[r2SCAN+rVV10] α-Al2O3(0001), hydroxylated, 15.3 bridging OH groups/nm², reaction OH* + EtSH → SEt* + H2O (surface group's replacement), surface supercell of 1.37 nm² (remark: the product isn't quite the equation's): d_Al-S (new bond, final state) = 2.20 Å